| Formula | Symmetry | Case | Method | Elastic constant C33 [GPa] | Elastic constant C44 [GPa] | Poisson's ratio (Hill average) | Longitudinal speed of sound in a polycrystal [km/s] | Transverse speed of sound in a polycrystal [km/s] | Elastic Debye temperature [K] |
|---|---|---|---|---|---|---|---|---|---|
| Ti4CdSiC2 | P-6m2 | lattice parameters set to Ti4InSiC2 values | r2SCAN meta-GGA | 280.2 | 83.73 | 0.224 | 7.190 | 4.290 | 587.5 |